DFT results

## Pd2Lu7Te2 in Imm2
r2SCAN results
states at Fermi level with spin-orbit coupling: 0.76 per eV per atom

## Tl3Cu2NiF9 in P-3m1
HSE06 results
calculated least direct gap: 2.44 eV